Computed values

According to r²SCAN, an O atom (bonded to 4 In; 2.85 Å from the defect) at an O vacancy (charge 0; the missing O was bonded to 3 In; nearest metals In at 1.7 Å, In at 1.8 Å, In at 2.2 Å, In at 3.2 Å and Ga at 3.6 Å) in amorphous In-Ga-Zn oxide (In:Ga:Zn = 3:1:1) (remark: such values missed their lab check; a learned potential made the glass) has a ¹⁷O quadrupole coupling C_Q (eQV_zz/h) of 1.86 MHz and an EFG tensor asymmetry of 0.52.

At the r²SCAN-D4//PBE0-D3(BJ) level, the gas-phase reaction SiH3(NsBu2) → SiH(NsBu2) + H2 shows a reaction enthalpy at 298 K of 155.0 kJ mol⁻¹.

At the transition-state theory on rev-vdW-DF2//r²SCAN+rVV10 level, the reaction [C2H3O2]* + Ru(dmbd)(CO)3 → [C2H3O2]Ru(dmbd)(CO)2* + CO (Ru(dmbd)(CO)3 = tricarbonyl(2,3-dimethylbutadiene)ruthenium) at a full inhibitor layer of acetic acid (bound by AcOH + NH2* → C2H3O2* + NH3; 4.3 per nm²), less one molecule per cell, on a-Si₃N₄ with 4.3 NH₂/nm² and 4.3 NH/nm² (1.16 nm² cell, gas at 10 Pa) (remark: not checked against measurements; an unconfirmed saddle; its edge-sharing tetrahedra may be unusually reactive; one patch of a glass that a learned potential made; the slab has a lower form; with estimated vibrations) shows a log10 k_fwd (k_fwd in s⁻¹, adsorbed reactant) at 250 °C of -6.0.

At the RPBE//rev-vdW-DF2 level, the reaction CH3NCH2* + O* → CH3NCH* + OH* on Cu(111) (remark: a lower minimum lies just before the saddle) shows an activation barrier from reactants adsorbed at infinite separation of 0.91 eV.

At the HSE06 on r²SCAN geometries level, an In atom (bonded to 4 O; 3.46 Å from the defect) at an O vacancy holding one H (charge +1; as H on metal; the missing O was bonded to 3 In; nearest metals In at 2.0 Å, In at 2.1 Å, In at 2.5 Å, Ga at 3.2 Å and In at 3.5 Å) in amorphous InGaO_x (In/Ga = 1/1) (remark: such values missed their lab check, which had only other elements; a learned potential made the glass) shows a ¹¹⁵In nuclear quadrupole coupling constant (C_Q) of 317 MHz.

At the transition-state theory on PBE0-D3(BJ) level, the gas-phase reaction MoCpH(CO)3 + H2 → MoH2(CO)3 + CpH (remark: not checked against measurements; the saddle lies below the separated products; oxidative addition wasn't searched) shows a log10 k_eff (s⁻¹) per molecule at 100 Pa co-reactant pressure and 200 °C of -24.6, a log10 k_eff (s⁻¹) per molecule at 100 Pa co-reactant pressure and 300 °C of -18.6 and a log10 k_eff (s⁻¹) per molecule at 100 Pa co-reactant pressure and 400 °C of -14.6.

At the r²SCAN+rVV10 level, S substituting for Sc at the coincidence interface of Al3Sc(111) with two sheets of graphene (substituting on the most open Sc site, one solute atom per 0.87 nm², matched at 3:16 surface cells, rotated by 30°, graphene strained by 1.8% and 1.8%) (remark: not checked against measurements; an idealized interface, with no sites tried inside the graphene; the solute relaxes over 1 Å off that site) shows an energy change on moving the solute from a substitutional site in bulk Al₃Sc to the segregation site of -2.08 eV.

At the r²SCAN with spin–orbit coupling level, Ir₃Si (I4/mcm, No. 140) (r2SCAN structure) shows a specific Sharvin conductance, (001) plane of 0.355 ×10¹⁵ S/m², a specific Sharvin conductance, (100) plane of 0.329 ×10¹⁵ S/m², a specific Sharvin conductance, (110) plane of 0.333 ×10¹⁵ S/m², a specific Sharvin conductance, (101) plane of 0.338 ×10¹⁵ S/m² and a specific Sharvin conductance, (111) plane of 0.343 ×10¹⁵ S/m².